Calculated properties

Within harmonic transition-state theory on r2SCAN+rVV10//rev-vdW-DF2, decomposition of surface-bound SiH2OC(CH3)(CHC(CH3)(O)) to adsorbed acetylacetonate and adsorbed SiH2 on iridium (211) (acac: acetylacetonate) (remark: the same calculation in rev-vdW-DF2 missed its lab check on barriers; the saddle has no imaginary mode on a rigid slab; the barrier may be too low, as DFT didn't follow the whole path) is found to have a log10 of the reverse rate constant in s⁻¹ at 300 °C, per site at unit coverages of 4.9. An O atom (bonded to 4 In; 2.65 Å from the defect) at interstitial H (charge -1; as H on metal; nearest metals In at 1.9 Å, In at 2.2 Å, In at 2.6 Å, In at 3.2 Å and In at 3.3 Å) in a-In–Ga–Zn–O with cation ratio In:Ga:Zn = 10:1:1 was studied in DFT (r2SCAN) (remark: not checked against measurements; a learned potential made the glass; usually not the lowest form at this charge; without the cell's charged background, about 0.2 eV higher per unit of positive charge; with the core hole its sign may differ), where its O 1s BE shift (initial state only) vs. mean O BE of the defect-free film equals -0.08 eV and its O 1s BE shift (initial state only, same atom, defective minus pristine) equals -0.17 eV. An O atom (bonded to 2 In and 1 Ga; 3.29 Å from the defect) at interstitial H (charge -1; as a hydroxyl; nearest metals Ga at 2.3 Å, In at 2.4 Å, In at 2.4 Å, Zn at 2.5 Å and Ga at 2.5 Å) in a-In–Ga–Zn–O with cation ratio In:Ga:Zn = 2:2:1 was studied in HSE06 on r2SCAN geometries (remark: such values missed their lab check; a learned potential made the glass; it may ionize in a larger cell; metals trap two of the electrons, and in HSE06 such forms are almost never as stable as charge +1), where its ¹⁷O quadrupole coupling constant (C_Q) equals 6.19 MHz. a free-standing (011) film of 8 cation layers cut from polar orthorhombic (Pca21) ZrO2 (polar axis c, with 1 H2O taken up on each face per 38 Å² cell) was studied in r2SCAN+rVV10 (remark: not checked against measurements; it may have no barrier to the lower form; only metastable), where its ⟨dM–O⟩ for μ_3-O at the positive polar surface equals 2.12 angstrom, its mean Bader partial charge on oxygen atoms bridging 3 cations at the face toward which the polarization points equals -1.31 e, its mean bond length ⟨d⟩ between OH and its 1 cation neighbour on the face with positive bound charge equals 2.03 angstrom, its mean q_Bader of OH bound to 1 cation (P+ surface) equals -0.68 e, its average M–(μ_2-OH) bond length at the P+ surface equals 2.20 angstrom and its average Bader charge of OH coordinated to 2 cations on the positively polarized surface equals -0.72 e. An In atom (bonded to 6 O; 3.91 Å from the defect) (the higher in coupling of 2 such) at an O vacancy holding two H (charge 0; as two H on metals; the missing O was bonded to 4 In and 1 Zn; nearest metals Zn at 1.7 Å, In at 2.4 Å, In at 2.6 Å, In at 2.7 Å and In at 2.7 Å) in amorphous In-Zn oxide (In:Zn = 5:1) was studied in DFT (r2SCAN) (remark: such values missed their lab check, which had only other elements; a learned potential made the glass), where its QCC C_Q for In-115 equals 228 MHz and its asymmetry ηQ of the quadrupole coupling tensor equals 0.37. the reaction AlH(CH3)2Cl* → Al(CH3)2Cl* + H* on Al-terminated RuAl(100) was studied in harmonic transition-state theory on optB88-vdW//rev-vdW-DF2 (remark: the same calculation in rev-vdW-DF2 missed its lab check on barriers), where its 200 °C forward rate constant, log10(k/s⁻¹) equals 6.6, its 300 °C forward rate constant, log10(k/s⁻¹) equals 7.7, its 400 °C forward rate constant, log10(k/s⁻¹) equals 8.5 and its log10 of the reverse rate constant in s⁻¹ at 300 °C, per site at unit coverages equals 9.9. IrSi thermal ALD (IrCp(CO)2 → SiH4) on IrSi(011) (Si-terminated, b < a < c) (doses: 10 Pa for 2 s then 100 Pa for 10 s, with 5 s purges) was studied in a mean-field microkinetic model on rev-vdW-DF2 (worse than guessing on published processes) (remark: this model missed its lab check; growth from the precursor alone may be false; the precursor already loosens a ligand as it lands; the model has no sink for the precursor's carbon, so any that stays limits growth; self-limited growth, off the film's composition, with solid SiC favoured), where its net Ir atom uptake per ALD cycle at 300 °C equals 1.8 atoms/nm², its net Si atom uptake per ALD cycle at 300 °C equals 3.0 atoms/nm², its net Ir atom uptake per ALD cycle at 400 °C equals 12 atoms/nm² and its net Si atom uptake per ALD cycle at 400 °C equals 20 atoms/nm². Within r2SCAN+rVV10, OH-terminated 4H-SiC(0001) (one OH per surface Si) with 6.1 OH/nm² replaced by F (0.98 nm² cell) (remark: on the hexagonally stacked one of this polytype's two terraces; the starting surface has a lower form) is found to have a mean QTAIM (Bader) atomic charge of added F bonded to 1 Si of -0.87 e and a mean F-Si bond length for added F bonded to 1 Si of 1.594 angstrom. The reaction Zn(NH2)2* → Zn vacancy + Zn(NH2)2(g) at a top Zn atom (originally bonded to 4 F and 1 O) on fluorinated wurtzite ZnO(10-10) with 11.9 F/nm² (1.34 nm² cell) was studied in RPBE//r2SCAN+rVV10 (remark: not checked against measurements; the surface is metastable, as it has a lower form), where its desorption energy of the etching product equals 2.11 eV. the conversion of adsorbed CCHCH2CCCH2CH2CHO and adsorbed oxygen into adsorbed CCHCH2CCCH2CH2CO and adsorbed OH on Ru(0001) was studied in rev-vdW-DF2 (remark: a lower path, on which other bonds change too, may exist), where its C–H distance in the transition state, breaking bond equals 1.51 angstrom, its H···O distance in the TS geometry (bond making) equals 1.35 angstrom, its ν_imag of the transition state (magnitude, slab frozen) equals 1460 cm-1, its net charge on the adsorbate at the saddle point (Bader partitioning) equals -2.05 e and its ZPE correction to Ea,fwd equals -0.13 eV. Randomly placed Al atoms on Sc sites in Al2Sc in Fd-3m, No. 227 (5.9 per 100 lattice sites, or 18% of the Sc sites) was studied in LDA on PBEsol geometries, where its Fermi-level DOS per atom equals 0.58 states/(eV atom). gaseous Pd(CO)2 (name: dicarbonylpalladium) was studied in r2SCAN-D4//ωB97X-D3(BJ) (remark: not checked against measurements), where its vertical ionization energy equals 8.76 eV, its IE_ad equals 8.71 eV, its electron affinity at the fixed neutral geometry equals 0.61 eV, its adiabatic electron affinity Eea equals 0.83 eV and its vertical detachment energy of the anion equals 0.90 eV. AlBrI adsorbed on Al-terminated Al3Ti(110) was studied in rev-vdW-DF2, where its q_Bader(ads) equals -0.72 e, its Δφ on adsorption at 1.4 nm² per adsorbate equals 0.19 eV and its highest-frequency harmonic mode of the adsorbate equals 327 cm-1. The band of the O-H stretch of OH bonded to two Hf (the 3rd highest in wavenumber of 3 such; one mode per cell) on a-HfO2 with 6.7 surface OH sites per nm² (1.2 nm² cell) was studied in r2SCAN+rVV10 (remark: not checked against measurements; one small patch, and a learned potential made the glass), where its IIR per cell (E ⊥ surface) equals 5.3 km/mol. Au incorporated on the Si sublattice in low quartz (O2Si) (charge +1, spin 1, about C1 symmetry, nucleus: O with 2 Si at 1.59 to 1.63 Å, 4.06 Å from the atom with the most spin) was studied in DD-PBE0 on HSE06 geometries, where its ¹⁷O isotropic hyperfine coupling constant equals -2.72 MHz, its anisotropic ¹⁷O hyperfine coupling constant b (A∥ = a + 2b) equals -4.39 MHz, its ¹⁷O quadrupolar coupling constant CQ equals -4.85 MHz and its integrated spin magnetization in the atom's Voronoi volume equals 0.044 electrons. Within hybrid DFT (HSE06), interstitial O in amorphous In-Ga-Zn oxide (In:Ga:Zn = 1:3:2) (at a site where it rests at charge 0 as a peroxide ion, with O bonded to Zn at 1.98 Å, Zn at 2.07 Å, and O bonded to Ga at 1.85 Å, Ga at 2.13 Å) (remark: a learned potential made the glass; not checked against measurements, and a related check on crystals missed; one site in one model; includes a lasting rearrangement of the glass) is found to have an ε(0/−2) − Ev of 1.80 eV. Within LAK on r2SCAN geometries, an O atom (neighbours Zn at 1.95 Å (which has 4 O), In at 2.14 Å (5 O), In at 2.14 Å (4 O); 2.79 Å from the defect) at an O vacancy holding one H (charge 0; as H on metal; the missing O was bonded to 3 In and 1 Zn; nearest metals Zn at 1.9 Å, In at 2.5 Å, Zn at 2.6 Å, In at 2.6 Å and In at 2.8 Å) in a-In–Ga–Zn–O with cation ratio In:Ga:Zn = 5:1:6 (remark: a learned potential made the glass; the structure isn't a minimum in HSE06; it may ionize in a larger cell; this form is never the stable one in HSE06) is found to have a l = 0 component of the spin population in the atom's PAW augmentation sphere of 0.006 electrons and an α minus β p-electron population in the atom's PAW sphere of 0.069 electrons. Within DFT-LDA, wurtzite AlN with Cr on 4.17% of the cation sites (stress-free, one quasi-random Al46Cr2N48 cell, lowest unconstrained path found for polarization reversal in 48 formula units) (remark: not checked against measurements) is found to have a ferroelectric switching energy barrier of 96.8 meV per formula unit. Within PBEsol on HSE06 geometries, N on C's site next to a vacancy of C in C in Fd-3m (charge -2, spin 1/2, about Cs symmetry, nucleus: C with 4 C at 1.54 to 1.56 Å, 2.46 Å from the atom with the most spin, mean of 2 alike) is found to have an isotropic ¹³C hyperfine coupling constant of 23.4 MHz, an anisotropic ¹³C HFC A_aniso (A∥ = A_iso + 2A_aniso) of 2.75 MHz and an integrated spin magnetization in the atom's Voronoi volume of 0.023 electrons. Within B2GP-PLYP-D3(BJ)//ωB97X-D3(BJ), the gas-phase dissociative ionization e⁻ + GaFCl2 → GaFCl + Cl⁺ + 2 e⁻ (remark: not checked against measurements) is found to have a minimum energy thermochemically required for the reaction at 0 K of 16.98 eV. The reaction N-H* + BCl3 → N-BCl2* + HCl on amorphous Si3N4 with 4.3×10¹⁴ cm⁻² NH2 and 4.3×10¹⁴ cm⁻² NH (1.16 nm² cell, gas at 10 Pa) was studied in transition-state theory on r2SCAN+rVV10 (remark: not checked against measurements; its edge-sharing tetrahedra may be unusually reactive; one patch of a glass that a learned potential made; the adsorbed by-product has given its proton to another atom; the slab has a lower form), where its Arrhenius activation energy of the gaseous product's desorption step, 250 °C equals 0.77 eV, its log10 A (s⁻¹) for desorption of the gaseous product at 250 °C equals 16.2 and its common logarithm of k_des in s⁻¹ for the volatile product at 250 °C equals 8.9. Sc in place of Ti at the head-to-tail 90° domain wall on (101) in tetragonal PbTiO3 (charge -1, defect at (0.5, 0.5, 0.5) of the non-polar parent's cell, one defect per 89 Å² of wall) was studied in r2SCAN+rVV10 (remark: not checked against measurements; the periodic cell distorts the wall's potential step; uncorrected for its images' field, which can attract the wall), where its defect–wall interaction energy, with attraction counted as positive equals 0.135 eV and its unsigned energy difference of the defect between the two domains equals 0.000 eV. An O atom (bonded to 3 In and 1 Zn at 2.09 to 2.29 Å) in a-In–Ga–Zn–O with cation ratio In:Ga:Zn = 3:1:2 (defect-free, quenched sample 2) was studied in HSE06 on r2SCAN geometries (remark: such values missed their lab check; a learned potential made the glass), where its ¹⁷O quadrupole coupling constant (C_Q) equals 4.31 MHz. Within RPBE//rev-vdW-DF2, the dissociation of adsorbed CpH into adsorbed Cp and H on N/Ti-terminated TiN(100) (remark: not checked against measurements) is found to have a reaction energy with each species adsorbed separately of -0.14 eV.